{"compound": "CaF2-type NiSi2", "system": "+3% biaxial strain in the (001) plane", "method": "PET-MAD-S 1.6 (machine-learned potential)", "strain energy E_s [meV per atom]": 17.17, "⟨σ_∥⟩ (tension positive) [GPa]": 6.273}
{"compound": "WMoS2Te2", "space_group": "P-6m2", "system": "-4.5% uniaxial strain along [1-100], other dimensions held", "method": "DFT (LDA)", "strain energy E_s [meV per atom]": 28.12, "stress along the uniaxial loading direction (positive for tension) [GPa]": -9.505}
{"compound": "Cd2SeSO8", "space_group": "Pm", "system": "-1% biaxial strain in the (001) plane", "method": "DFT (PBE)", "strain energy E_s [meV per atom]": 1.018, "⟨σ_∥⟩ (tension positive) [GPa]": -0.957}
{"compound": "AgCuAl", "space_group": "C2/m", "system": "+3% biaxial strain in the (001) plane, other dimensions held", "method": "DFT (r2SCAN)", "remark": "doubtful", "strain energy E_s [meV per atom]": 19.90}
{"compound": "RbLaHfZrO6", "space_group": "Cm", "system": "+4.5% shear strain between [010] and [001]", "method": "DFT (PBE)", "strain energy E_s [meV per atom]": 6.499, "shearing stress (τ) [GPa]": 3.272}
{"compound": "chromium molybdenum nitride (CrMoN2)", "space_group": "P3m1", "system": "+1.5% shear strain between [11-20] and [0001]", "method": "SevenNet-0 (machine-learned potential)", "strain energy E_s [meV per atom]": -5.280, "shearing stress (τ) [GPa]": 2.348}
{"compound": "alpha-Sn", "space_group": "Fd-3m", "system": "+0.5% biaxial strain in the (001) plane", "method": "MACE-MPA-0 (machine-learned potential)", "strain energy E_s [meV per atom]": 0.230, "⟨σ_∥⟩ (tension positive) [GPa]": 0.204}
{"compound": "wurtzite CdO", "space_group": "P63mc", "system": "+1% biaxial strain in the (11-20) plane", "method": "DFT (PBEsol)", "strain energy E_s [meV per atom]": 0.678, "⟨σ_∥⟩ (tension positive) [GPa]": 0.759}
{"compound": "LaYGeI2", "space_group": "R3m", "system": "+3% biaxial strain in the (0001) plane, other dimensions held", "method": "PET-OMAD-S+D3(BJ) (machine-learned potential)", "strain energy E_s [meV per atom]": 11.55, "⟨σ_∥⟩ (tension positive) [GPa]": 1.827}
{"compound": "SnSSe", "space_group": "C2/m", "system": "-2% uniaxial strain along [010]", "method": "PET-OMat-S+D3(BJ) (machine-learned potential)", "strain energy E_s [meV per atom]": 2.989, "stress along the uniaxial loading direction (positive for tension) [GPa]": -2.042}
{"compound": "Zn8S5Se3", "space_group": "P3m1", "system": "+2% uniaxial strain along [1-100], other dimensions held", "method": "Stillinger-Weber (force field)", "strain energy E_s [meV per atom]": 3.212, "stress along the uniaxial loading direction (positive for tension) [GPa]": 2.442}
{"compound": "Ta2W3MoN6", "space_group": "P3m1", "system": "+3% biaxial strain in the (11-20) plane", "method": "PET-OMat-S (machine-learned potential)", "strain energy E_s [meV per atom]": 23.59, "⟨σ_∥⟩ (tension positive) [GPa]": 11.05}
{"compound": "Zn3S2Te", "space_group": "I-4m2", "system": "-4.5% biaxial strain in the (001) plane", "method": "DFT (PBE)", "strain energy E_s [meV per atom]": 25.19, "⟨σ_∥⟩ (tension positive) [GPa]": -4.083}
{"compound": "Na4B2O5", "space_group": "C2/c", "system": "+1% biaxial strain in the (100) plane", "method": "DFT (PBE)", "strain energy E_s [meV per atom]": 0.385, "⟨σ_∥⟩ (tension positive) [GPa]": 0.706}
{"compound": "nitratine (NaNO3)", "space_group": "R-3c", "system": "-1% uniaxial strain along [11-20]", "method": "DFT (PBEsol)", "strain energy E_s [meV per atom]": 0.211, "stress along the uniaxial loading direction (positive for tension) [GPa]": -0.395}
{"compound": "Hf2ZrSi3N8", "space_group": "P1", "system": "-2% biaxial strain in the (010) plane", "method": "MACE-MPA-0+D3(BJ) (machine-learned potential)", "strain energy E_s [meV per atom]": 9.129, "⟨σ_∥⟩ (tension positive) [GPa]": -6.574}
{"compound": "monoclinic Cu2SnS3", "system": "+1.6% biaxial strain in the (100) plane", "method": "DFT (PBEsol)", "strain energy E_s [meV per atom]": 4.126, "⟨σ_∥⟩ (tension positive) [GPa]": 2.225}
{"compound": "hafnium zirconium tantalum selenide (HfZr2TaSe8)", "space_group": "C2/m", "system": "+2.4% shear strain between [001] and [010]", "method": "r2SCAN+D3(BJ)", "strain energy E_s [meV per atom]": 2.151, "shearing stress (τ) [GPa]": 1.190}
{"compound": "W4Mo3", "space_group": "C2/m", "system": "+1.5% uniaxial strain along [001]", "method": "EAM (force field)", "strain energy E_s [meV per atom]": 4.024, "stress along the uniaxial loading direction (positive for tension) [GPa]": 5.381}
{"compound": "Cd2PCl", "system": "sheet, +2.4% uniaxial strain in its plane, at right angles to a shortest lattice vector, other dimensions held", "method": "DFT (PBE)", "strain energy E_s [meV per atom]": 2.450, "uniaxial stress (tension positive) [N/m]": 1.017}
{"compound": "karrooite (MgTi2O5)", "system": "+1% biaxial strain in the (100) plane", "method": "DFT (r2SCAN)", "strain energy E_s [meV per atom]": 1.666, "⟨σ_∥⟩ (tension positive) [GPa]": 2.622}
{"compound": "magnesium zinc oxide (MgZnO2)", "space_group": "P3m1", "system": "+3% biaxial strain in the (0001) plane", "method": "PET-MAD-S 1.6 (machine-learned potential)", "strain energy E_s [meV per atom]": 10.83, "⟨σ_∥⟩ (tension positive) [GPa]": 4.013}
{"compound": "chromium fluoride (CrF2)", "space_group": "P21/c", "system": "+1.2% biaxial strain in the (100) plane", "method": "CHGNet 0.3.0+D3(BJ) (machine-learned potential)", "strain energy E_s [meV per atom]": 0.567, "⟨σ_∥⟩ (tension positive) [GPa]": 0.532}
{"compound": "2H-WSe2", "system": "+2% uniaxial strain along [11-20]", "method": "GFN1-xTB (tight binding)", "strain energy E_s [meV per atom]": 3.936, "stress along the uniaxial loading direction (positive for tension) [GPa]": 3.250}